Calculated properties

We ran r2SCAN+rVV10 and r2SCAN on Mg2CdTe3 (Cc) and found that its average longitudinal optical (LO) phonon energy is 28 meV.